Q: What does DFT (LDA) give for TiBiSe2 (P-6m2)?
A: The magnetic moment is 0.00 μ_B/atom.

Task: estimate the r²SCAN-L result for LaPt3Al2 (P6/mmm).
Answer: average volume per atom 18.4 A^3/atom

Q: What does DFT-PBEsol give for VPd5 (Cmmm)?
A: The formation energy from the elements is -0.22 eV per atom.

Task: estimate the PBEsol+U result for GdAgO (P4/nmm).
Answer: density of electronic states g(E) within roughly 0.2 eV on either side of the Fermi level 0.122 states/eV per atom, degree of spin polarisation around EF 10.16 % and highest spin magnetic moment among all atomic sites 6.857 μ_B

Task: estimate the DFT-HSE06 result for Sr2SeH2 (I4/mmm).
Answer: cell parameter a 3.962 angstrom, cell parameter along the c axis 12.91 angstrom, mass density 4.198 g/cm^3 and ⟨dNN⟩ 2.624 angstrom

Q: What does DFT-r2SCAN give for Ga3AlN4 (P-43m) (+0.8% uniaxial strain along [001])?
A: The strain energy Es is 0.386 meV per atom and the uniaxial tensile stress (negative in compression) is 1.458 GPa.

Task: estimate the DFT-r2SCAN result for layered LiMoO2 (R-3m) (at 6 GPa).
Answer: volume change -3.116 %

Q: What does r²SCAN+D3(BJ)-ATM give for Cs2PoI6 (I4/m) (+4.5% biaxial strain in the (001) plane)?
A: The calculated E_gap is 1.81 eV.

Q: What does DFT-HSE06 give for RbTaF3 (Pm-3m) (-2.25% biaxial strain in the (001) plane, other dimensions held) (remark: without LO-TO splitting)?
A: The maximum zone-center phonon frequency (no LO-TO splitting) is 504 cm-1.

Task: estimate the DFT-r2SCAN result for La3BiO3 (C2/m) (remark: doubtful).
Answer: CBM effective mass 0.83 m_e

Q: What does DFT-r2SCAN give for GeO2 (Fddd)?
A: The θD^el is 641.6 K.
Experiment gives GeO2 (amorphous) a Debye temperature of 307 K (from elastic constants, sound velocities).

Task: estimate the DFT-PBEsol result for HgSb2S2Cl2 (C2/m).
Answer: CBM effective mass 0.21 m_e

Task: estimate the PBEsol+SOC result for Ir2RhAl3 (Cmmm) (+2% biaxial strain in the (001) plane, other dimensions held).
Answer: density of electronic states g(E) within roughly 0.2 eV on either side of the Fermi level 0.382 states/eV per atom

Task: estimate the DFT-PBEsol result for Cd3ZnSeTe3 (Pmm2) (remark: doubtful).
Answer: static dielectric constant κ 11.9

Task: estimate the PET-MAD-S 1.6 (machine-learned potential) result for Ge4Sn2S4TeSe (Cm) (remark: doubtful: it relaxed to a cell whose proportions differ from the given one's by over 8%; without LO-TO splitting).
Answer: maximum zone-center phonon frequency (no LO-TO splitting) 269 cm-1

Task: estimate the WC result for Li2YSbTe4 (P2/m).
Answer: calculated E_gap 0.85 eV